Simulation summary

Crystal; Case; Method; Remark; Result
amorphous In-Ga oxide (In:Ga = 1:5); "Ga atom (bonded to 4 O and 1 H; to 5 O without the defect; 1.75 Å from the defect) at an O vacancy holding one H (charge -1; as H on metal; the missing O was bonded to 3 Ga; nearest metals Ga at 1.7 Å, Ga at 1.8 Å, Ga at 2.2 Å, In at 3.2 Å and Ga at 3.4 Å)"; DFT-r2SCAN; "not checked against measurements; a learned potential made the glass; metals trap two of the electrons, and in HSE06 such forms are almost never as stable as charge +1; without the cell's charged background, about 0.2 eV higher per unit of positive charge; with the core hole its sign may differ"; "Ga 1s binding energy shift without final-state effects, relative to the Ga average in the defect-free film -0.06 eV; Ga 1s binding energy shift in the initial-state approximation, relative to the same atom without the defect -0.09 eV"
amorphous In-Ga-Zn oxide (In:Ga:Zn = 1:2:1); "Ga atom (neighbours O at 1.81, 1.83, 1.83 and 1.89 Å; nearest metal Ga at 3.04 Å), defect-free, quenched sample 6"; DFT-r2SCAN; "not checked against measurements; a learned potential made the glass"; Ga 1s binding energy shift without final-state effects, relative to the Ga average in the defect-free film 0.22 eV
amorphous GaZnO_x (Ga/Zn = 5/1); "Ga atom (with a share of the trapped electrons; neighbours O at 1.87, 1.98 and 2.02 Å; nearest metal Ga at 2.55 Å; 1.49 Å from the defect) at an O vacancy (charge 0; the missing O was bonded to 3 Ga; nearest metals Ga at 1.5 Å, Ga at 1.7 Å, Ga at 2.9 Å, Ga at 3.0 Å and Zn at 3.5 Å)"; DFT-r2SCAN; "not checked against measurements; a learned potential made the glass; with the core hole its sign may differ"; "Ga 1s binding energy shift without final-state effects, relative to the Ga average in the defect-free film 0.19 eV; Ga 1s binding energy shift in the initial-state approximation, relative to the same atom without the defect -0.09 eV"
amorphous In-Ga-Zn oxide (In:Ga:Zn = 1:4:1); "Ga atom (bonded to 6 O; 4.00 Å from the defect) at interstitial H (charge -1; as a hydroxyl; nearest metals Ga at 2.4 Å, Ga at 2.6 Å, Zn at 2.7 Å, Ga at 2.8 Å and In at 3.0 Å)"; DFT-r2SCAN; "not checked against measurements; a learned potential made the glass; it may ionize in a larger cell; metals trap two of the electrons, and in HSE06 such forms are almost never as stable as charge +1; without the cell's charged background, about 0.2 eV higher per unit of positive charge; with the core hole its sign may differ"; "Ga 1s binding energy shift without final-state effects, relative to the Ga average in the defect-free film 0.30 eV; Ga 1s binding energy shift in the initial-state approximation, relative to the same atom without the defect -0.05 eV"